Simulation summary

Crystal & Space group & Method & Remark & Average electron effective mass [m_e] \\
\hline
Sr2ZnCdO2Se2 & Cm & GGA-PBEsol & - & 0.21 \\
CdZn3SeTe3 & Amm2 & GGA-PBEsol & doubtful: the gap is so narrow that the bands may be inverted & 0.06 \\
SnHfO3 & R3m & TASK & - & 0.44 \\
Sr3CdC4N8 & R-3m & WC & - & 0.58 \\
YSc2In2N5 & R-3m & r2SCAN-L & - & 0.64 \\
Sc2InAlN4 & C2/m & r²SCAN & doubtful & 0.63 \\
K2HfF4Cl2 & C2/m & r²SCAN & doubtful: two programs disagree under PBEsol & 3.53 \\
K4Ca4Bi3As & I4mm & AM05 & - & 0.17 \\
Ga2Al3N5 & R3m & LAK & - & 0.27 \\
Au2SnSSe2 & Cmc21 & GGA-PBEsol & - & 0.40 \\
CoCr2SnO6 & R3 & r2SCAN+rVV10 & doubtful & 8.98 \\
HHgCl3 & P-1 & r2SCAN+D4 & - & 0.60 \\